DFT results

* cubic Ba2ScZrO6 (space group Fm-3m, cubic): TM density of states within about 0.4 eV of the Fermi energy 0.721 states/eV per atom
* tetragonal Ti2W (space group I4/mmm, tetragonal), neutral antisite Ti on the W sublattice, 27 atoms per supercell: DFT-r2SCAN density of states within about 0.4 eV of the Fermi energy 1.438 states/eV per atom
* orthorhombic Ta4NbAu (space group Amm2, orthorhombic): DFT-r2SCAN density of states within about 0.4 eV of the Fermi energy 0.843 states/eV per atom, mixing energy relative to Nb5Au and Ta5Au in the Cmmm structure -6.745 meV atom⁻¹
* tetragonal Zr2RuGa8 (space group P4/mmm, tetragonal): DFT-r2SCAN density of states within about 0.4 eV of the Fermi energy 0.354 states/eV per atom
* cubic Laves phase TaCr2, Bi at the Cr position, 1 of 16 replaced: OFR2 density of states within about 0.4 eV of the Fermi energy 0.931 states/eV per atom
* monoclinic Sn4S3Se3Te2 (space group Pm, monoclinic), As at the S position (site 3 of 3), 1 of 6 replaced: HSE12s density of states within about 0.4 eV of the Fermi energy 0.158 states/eV per atom
* monoclinic NbFeS5 (space group P21/m, monoclinic): rVV10 density of states within about 0.4 eV of the Fermi energy 0.442 states/eV per atom, Hill shear modulus 15.59 GPa, Young's modulus (Voigt–Reuss–Hill average) 41.78 GPa, Poisson's ratio (Voigt–Reuss–Hill average) 0.340
* orthorhombic Cu2GeS2Se (space group Imm2, orthorhombic), Zn at the Cu position, 1 of 10 replaced: r2SCAN+rVV10 density of states within about 0.4 eV of the Fermi energy 0.105 states/eV per atom
* orthorhombic Ba2Pt3PdGa4 (space group C222, orthorhombic), Sn at the Ga position (site 2 of 3), 1 of 12 replaced: DFT-PBEsol density of states within about 0.4 eV of the Fermi energy 0.521 states/eV per atom
* SbTe5 (space group P2/m), In substituting for Sb, 1 in 4: DFT-PBEsol density of states within about 0.4 eV of the Fermi energy 0.463 states/eV per atom
* CuMn4GaSe8 (space group I-4m2), neutral Se vacancy (next to 1 Ga and 3 Mn), 28-atom cell: DFT (LDA) density of states within about 0.4 eV of the Fermi energy 0.439 states/eV per atom, spin polarization near the Fermi level 63.75 %, cell spin magnetic moment 31.72 Bohr magnetons, largest local spin magnetic moment μ_spin 4.231 Bohr magnetons
* Ti5V3Al2N6 (space group P3m1): DFT (LDA) density of states within about 0.4 eV of the Fermi energy 0.533 states/eV per atom
* tetragonal TiNb2Al2 (space group P4/mbm, tetragonal): DFT-HSE06 density of states within about 0.4 eV of the Fermi energy 0.519 states/eV per atom
* orthorhombic Nb2WMo4 (space group Fmm2, orthorhombic): AM05 density of states within about 0.4 eV of the Fermi energy 0.582 states/eV per atom
* triclinic Hf3Sn2Se5Te5 (space group P1, triclinic), neutral vacant Te site (site 3 of 5), 30 atoms per supercell: rVV10 density of states within about 0.4 eV of the Fermi energy 0.282 states/eV per atom
* Sc3NiGa3Si2 (space group P31m), neutral Si vacancy, 27-atom cell: DFT-HSE06 density of states within about 0.4 eV of the Fermi energy 0.324 states/eV per atom
* tetragonal La5GeSe4 (space group I4/m, tetragonal), neutral antisite Ge on the Se sublattice, 30 atoms per supercell: r2SCAN+SOC density of states within about 0.4 eV of the Fermi energy 0.417 states/eV per atom
* monoclinic Ti2IrO5 (space group C2/m, monoclinic), neutral vacant Ti site (site 2 of 2), 48 atoms per supercell: DFT-r2SCAN density of states within about 0.4 eV of the Fermi energy 0.275 states/eV per atom, spin polarization near the Fermi level 46.19 %, cell spin magnetic moment 2 Bohr magnetons, largest local spin magnetic moment μ_spin 0.392 Bohr magnetons
* monoclinic VPd6Cu5 (space group C2/m, monoclinic), Pt at the Cu position (site 3 of 3), 1 of 15 replaced: r2SCAN+SOC density of states within about 0.4 eV of the Fermi energy 0.613 states/eV per atom
* Sn2Si2CGe3 (space group Cmm2): DFT-HSE06 density of states within about 0.4 eV of the Fermi energy 0.014 states/eV per atom
* Mn2CoIn (space group F-43m), neutral In-on-Mn antisite (next to 4 Co and 4 Mn), 32-atom cell: AM05 (remark: doubtful) density of states within about 0.4 eV of the Fermi energy 0.861 states/eV per atom, spin polarization near the Fermi level 17.01 %, cell spin magnetic moment 10.53 Bohr magnetons, largest local spin magnetic moment μ_spin 3.054 Bohr magnetons
* monoclinic Zr2Ta3Ge4 (space group P21/c, monoclinic), Sc at the Ta position (14-fold site), 1 of 12 replaced: DFT-r2SCAN density of states within about 0.4 eV of the Fermi energy 0.295 states/eV per atom
* tetragonal HfTiCo2Cu2Al2 (space group P-4m2, tetragonal), neutral vacant Al site (8-fold site), 32 atoms per supercell: HSEsol density of states within about 0.4 eV of the Fermi energy 0.556 states/eV per atom
* rhombohedral Sc4Ir2PdZn (space group R-3m, rhombohedral), Ag at the Zn position, 1 of 4 replaced: DFT-HSE06 density of states within about 0.4 eV of the Fermi energy 0.404 states/eV per atom
* tetragonal Cu3SbSe4 (space group I-42m, tetragonal): SG4 density of states within about 0.4 eV of the Fermi energy 0.369 states/eV per atom
* tetragonal Mg9In2Sn (space group P4/mmm, tetragonal): DFT-PBEsol density of states within about 0.4 eV of the Fermi energy 0.388 states/eV per atom
* tetragonal Rh4Cu5 (space group I4/mmm, tetragonal), neutral antisite Cu on the Rh sublattice, 27 atoms per supercell: DFT-PBEsol density of states within about 0.4 eV of the Fermi energy 1.055 states/eV per atom
* IrCuAl2 (space group Cmme), Cd substituting for Al (12-fold site), 1 in 24: DFT-HSE06 density of states within about 0.4 eV of the Fermi energy 0.040 states/eV per atom
* Zr2Ti6Si7Ge (space group Cm), neutral Zr-on-Ti antisite (site 5 of 5), 32-atom cell: OFR2 density of states within about 0.4 eV of the Fermi energy 0.386 states/eV per atom
* orthorhombic WTiO4 (space group P21212, orthorhombic): DFT-HSE06 density of states within about 0.4 eV of the Fermi energy 0.312 states/eV per atom
* tetragonal BaSrLa8Mg2 (space group I4/mmm, tetragonal): SOGGA density of states within about 0.4 eV of the Fermi energy 1.411 states/eV per atom
* tetragonal Mg2GdAg (space group I4/mmm, tetragonal), Zn at the Mg position, 1 of 16 replaced: DFT-r2SCAN density of states within about 0.4 eV of the Fermi energy 0.450 states/eV per atom, cell spin magnetic moment 0.001 Bohr magnetons, largest local spin magnetic moment μ_spin 7.451 Bohr magnetons